DFT results

MgRhSi<sub>2</sub> (Cmcm), neutral Si vacancy, 32-atom simulation cell
functional: r2SCAN meta-GGA
mean radial displacement of the defect's first coordination shell (positive outward): -0.035 Å
greatest distance moved by any host atom: 0.362 Å

Hf2Pt9Ga (P4/mmm), neutral Hf vacancy, 24-atom cell
functional: r2SCAN meta-GGA
mean radial displacement of the defect's first coordination shell (positive outward): -0.032 Å
greatest distance moved by any host atom: 0.218 Å

CuCrO<sub>2</sub> (cuprous chromite) (Cmcm), neutral Cr vacancy, 32-atom simulation cell
functional: DFT (PBEsol)
mean radial displacement of the defect's first coordination shell (positive outward): 0.124 Å
greatest distance moved by any host atom: 0.184 Å

Ge<sub>3</sub>SeSnTe<sub>3</sub> (Pm), neutral Ge vacancy (site 2 of 3), 32-atom simulation cell
functional: r2SCAN meta-GGA
mean radial displacement of the defect's first coordination shell (positive outward): 0.052 Å
greatest distance moved by any host atom: 0.466 Å

Au2Ag (Pnma), neutral Au-on-Ag antisite, 24-atom cell
functional: r2SCAN meta-GGA
mean radial displacement of the defect's first coordination shell (positive outward): 0.005 Å
greatest distance moved by any host atom: 0.012 Å

AsLa<sub>8</sub>S<sub>3</sub>Te<sub>4</sub> (R-3m), neutral La vacancy (next to 3 S and 3 Te), 32-atom simulation cell
functional: r2SCAN meta-GGA
mean radial displacement of the defect's first coordination shell (positive outward): 0.048 Å
greatest distance moved by any host atom: 0.143 Å

MgPb<sub>4</sub>Se<sub>5</sub> (C2/m), neutral antisite Se on the Pb sublattice (site 1 of 2), 30-atom simulation cell
functional: HSE06 hybrid DFT
mean radial displacement of the defect's first coordination shell (positive outward): -0.012 Å
greatest distance moved by any host atom: 0.412 Å

Ta2PdC (R-3m), neutral Ta vacancy, 28-atom cell
functional: r2SCAN meta-GGA
mean radial displacement of the defect's first coordination shell (positive outward): 0.022 Å
greatest distance moved by any host atom: 0.244 Å

Ni6HfGe4 (P-6m2), neutral Ge vacancy (6-fold site), 33-atom cell
functional: r2SCAN meta-GGA
mean radial displacement of the defect's first coordination shell (positive outward): -0.056 Å
greatest distance moved by any host atom: 0.226 Å

Pt<sub>2</sub>S<sub>3</sub>Se<sub>3</sub>Ta (P3m1), neutral antisite S on the Se sublattice (site 2 of 3), 36-atom simulation cell
functional: r2SCAN+D3(BJ)
mean radial displacement of the defect's first coordination shell (positive outward): -0.040 Å
greatest distance moved by any host atom: 0.042 Å

OZr<sub>4</sub> (R-3), neutral O vacancy (site 1 of 2), 30-atom simulation cell
functional: r2SCAN meta-GGA
mean radial displacement of the defect's first coordination shell (positive outward): 0.014 Å
greatest distance moved by any host atom: 0.042 Å

AsFHfO<sub>4</sub> (C2/m), neutral As vacancy, 28-atom simulation cell
functional: HSE06 hybrid DFT
mean radial displacement of the defect's first coordination shell (positive outward): -0.316 Å
greatest distance moved by any host atom: 1.590 Å

NbS<sub>8</sub>Se<sub>2</sub>W<sub>4</sub> (Cm), neutral antisite W on the Se sublattice (site 1 of 2), 30-atom simulation cell
functional: r2SCAN+rVV10
mean radial displacement of the defect's first coordination shell (positive outward): -0.050 Å
greatest distance moved by any host atom: 0.084 Å

chalcopyrite CdGeAs2 (I-42d), neutral Cd vacancy, 32-atom cell
functional: r2SCAN meta-GGA
mean radial displacement of the defect's first coordination shell (positive outward): -0.283 Å
greatest distance moved by any host atom: 0.307 Å

CGe<sub>10</sub>Si<sub>5</sub> (P1), neutral Ge vacancy (site 10 of 10), 32-atom simulation cell
functional: r2SCAN meta-GGA
mean radial displacement of the defect's first coordination shell (positive outward): -0.614 Å
greatest distance moved by any host atom: 2.020 Å

HfSi<sub>4</sub>Ti<sub>3</sub> (Pmc2<sub>1</sub>), neutral Hf vacancy, 32-atom simulation cell
functional: r2SCAN meta-GGA
mean radial displacement of the defect's first coordination shell (positive outward): -0.119 Å
greatest distance moved by any host atom: 0.158 Å

Cs<sub>2</sub>Hg<sub>3</sub>I<sub>8</sub> (Cm), neutral I vacancy (site 2 of 5), 26-atom simulation cell
functional: r2SCAN meta-GGA
mean radial displacement of the defect's first coordination shell (positive outward): -0.074 Å
greatest distance moved by any host atom: 0.155 Å

AlCo<sub>2</sub>Ge (Fm-3m), neutral antisite Al on the Ge sublattice, 32-atom simulation cell
functional: r2SCAN meta-GGA
mean radial displacement of the defect's first coordination shell (positive outward): 0.023 Å
greatest distance moved by any host atom: 0.028 Å

Al<sub>2</sub>LaZn<sub>2</sub> (I4/mmm), neutral antisite Zn on the La sublattice, 25-atom simulation cell
functional: DFT (PBEsol)
mean radial displacement of the defect's first coordination shell (positive outward): -0.002 Å
greatest distance moved by any host atom: 0.056 Å

HfNb<sub>2</sub>S<sub>8</sub>Sn (P2/m), neutral Nb vacancy (site 1 of 2), 24-atom simulation cell
functional: r2SCAN+D3(BJ)
remark: doubtful: the cell, or its vacuum, may be too small for this result
mean radial displacement of the defect's first coordination shell (positive outward): 0.122 Å
greatest distance moved by any host atom: 0.725 Å

Al<sub>3</sub>Ga<sub>3</sub>InN<sub>7</sub> (R3m), neutral N vacancy (site 2 of 7), 42-atom simulation cell
functional: r2SCAN meta-GGA
mean radial displacement of the defect's first coordination shell (positive outward): -0.080 Å
greatest distance moved by any host atom: 0.229 Å

CuIr<sub>2</sub>Ti (P4/mmm), neutral Ir vacancy, 32-atom simulation cell
functional: r2SCAN meta-GGA
mean radial displacement of the defect's first coordination shell (positive outward): -0.025 Å
greatest distance moved by any host atom: 0.071 Å

CrHf<sub>4</sub>N<sub>5</sub> (R-3m), neutral N vacancy (site 1 of 3), 40-atom simulation cell
functional: r2SCAN meta-GGA
mean radial displacement of the defect's first coordination shell (positive outward): 0.015 Å
greatest distance moved by any host atom: 0.021 Å

C<sub>4</sub>Ge<sub>7</sub>Si (P3m1), neutral antisite Ge on the C sublattice (site 1 of 4), 36-atom simulation cell
functional: r2SCAN meta-GGA
mean radial displacement of the defect's first coordination shell (positive outward): 0.300 Å
greatest distance moved by any host atom: 0.390 Å